WC gives Tl2PdCuF6 (I4/mmm) a density of states within about 0.4 eV of the Fermi level of 0.297 states/eV per atom. r²SCAN+rVV10 gives β-H2CoO2 a lattice constant a of 3.120 Å, a lattice constant c of 4.512 Å, a density of 4.058 g/cm³, a mean distance to the nearest neighbour of 1.192 Å and a mean spacing of the layers of 4.511 Å. When it is measured, a = 3.195, c = 4.66 Å (β, C6 type) and the density is 3.81 g/cm³ (β, C6 type). HSE06 hybrid DFT gives a thin (100)-oriented layer of YMn2GeSi (~8 Å thick) a calculated band gap of 0.00 eV. r2SCAN meta-GGA predicts that a neutral Mn-on-Ru antisite (next to 12 Mn, 1 Nb and 3 Ru) in NbMn8Ru3 (P3m1) (36-atom cell) (remark: doubtful) has a mean outward shift of the defect site's first shell of neighbours of -0.003 Å and a largest shift of a host atom of 0.065 Å. HSE06 hybrid DFT predicts that PtRh5Al6 (#65) has a calculated band gap of 0.00 eV. r2SCAN meta-GGA gives FeCo5 (Cmmm) a density of states within about 0.2 eV of the Fermi level of 0.606 states/eV per atom, a spin polarisation near the Fermi level of -57.68 % and a largest spin moment on one atom of 2.959 μB. HSE06 hybrid DFT predicts that Y3Sc2Sb3 (P63/mcm) has a formation energy of -1.09 eV/atom. DFT (PBEsol) gives BiInS3 (#62) a lowest optical phonon at the zone centre (negative if imaginary) of 18.58 cm⁻¹. r²SCAN+D3(BJ)-ATM gives a neutral Rh antisite on the vanadium site (Rh_V) in V2Rh9Al (#123) (vs. pure elements, 48 atoms/cell) a formation energy of 1.94 eV. DFT (PBEsol) predicts that a Hf-for-Ta substitution (Hf_Ta) in ScTaRuFe (#216) (1-in-8 replacement) has a substitution energy of -0.43 eV. HSE06 hybrid DFT predicts that a S-for-N substitution (S_N) (site 2 of 2) in Ta2WCN2 (#1) (1-in-12 replacement) has a density of states within about 0.4 eV of the Fermi level of 0.152 states/eV per atom. BEEF-vdW predicts that the (001) surface of Fe3Co2Ni7 (C2) (12.1 Å film) has a magnetic moment of 1.32 μB/atom.